r2SCAN run on low-density amorphous InGaZnO4 (5.53 g/cm³), Ga atom (bonded to 4 O; 3.88 Å from the defect) at an O vacancy holding one H (charge +1; as H on metal; the missing O was bonded to 2 In and 1 Ga; nearest metals Ga at 2.0 Å, In at 2.1 Å, In at 2.7 Å, Ga at 3.0 Å and Zn at 3.3 Å) (remark: such values missed their lab check; a learned potential made the glass) finished: quadrupole coupling C_Q of ⁷¹Ga = -6.8 MHz, field-gradient asymmetry η = 0.82